compound & functional & remark & equilibrium interfacial distance d$_{0}$ [Å] \\
\hline
Mo(110) on Mg-ended KMgF3(001) (cubic perovskite structure) & r²SCAN+rVV10 & - & 2.49 \\
Pt(001) on ZnTiO3(10−14) (ilmenite structure) & r²SCAN+rVV10 & - & 1.54 \\
Sb(0001) on CeO2(111) (fluorite structure) & r²SCAN+rVV10 & - & 2.27 \\
Au(001) on C(110) (diamond structure) & r²SCAN+rVV10 & - & 1.83 \\
interface between Cu (111) and Al-terminated Ti$_{2}$AlC (0001) & r²SCAN+rVV10 & - & 2.08 \\
interface between Fe (110) and Ta-terminated Ta$_{2}$N (0001) & r²SCAN+rVV10 & - & 2.16 \\
interface between K (110) and Mo$_{2}$N (101) & r²SCAN+rVV10 & - & 2.01 \\
interface between Ir (001) and ScPO$_{4}$ (100) & r²SCAN+rVV10 & - & 1.96 \\
interface between Cu$_{3}$Au (111) and Si$_{2}$N$_{2}$O (010) & r²SCAN+rVV10 & - & 1.88 \\
interface between Sn (100) and Sc$_{2}$Si$_{2}$O$_{7}$ (110) & r²SCAN+rVV10 & - & 2.69 \\
Os(0001) on MgTiO3(10−14) (ilmenite structure) & r²SCAN+rVV10 & - & 1.85 \\
interface between Cu (111) and TiO2-terminated BaTiO$_{3}$ (001) & r²SCAN+rVV10 & - & 2.19 \\
interface between CuZn (110) and Sr$_{2}$TiO$_{4}$ (001) & r²SCAN+rVV10 & - & 2.81 \\
interface between Rh (001) and La$_{2}$O$_{3}$ (0001) & r²SCAN+rVV10 & - & 1.69 \\
interface between Cu$_{3}$Au (111) and ZrSi$_{2}$ (001) & r²SCAN+rVV10 & - & 1.64 \\
interface between In (101) and baddeleyite-type ZrO$_{2}$ ($\bar{1}$11) & r²SCAN+rVV10 & - & 2.22 \\
interface between Ag (111) and brookite-type TiO$_{2}$ (001) & r²SCAN+rVV10 & - & 2.18 \\
interface between Bi (0001) and rutile-type TiO$_{2}$ (110) & r²SCAN+rVV10 & - & 2.34 \\
Fe(110) on Y2Si2O7(111) (thortveitite structure) & r²SCAN+rVV10 & the interface didn't stay intact & 1.25 \\
interface between Cu (001) and BiOCl (001) & r²SCAN+rVV10 & - & 2.45 \\
interface between CuAu (101) and Bi$_{2}$O$_{3}$ (010) & r²SCAN+rVV10 & - & 2.08 \\
interface between Au (001) and 4H-type SiC (10$\bar{1}$0) & r²SCAN+rVV10 & - & 1.79 \\
Rh(111) on KBr(110) (rock salt structure) & r²SCAN+rVV10 & - & 2.71 \\
interface between Al (111) and YF$_{3}$ (001) & r²SCAN+rVV10 & - & 2.19 \\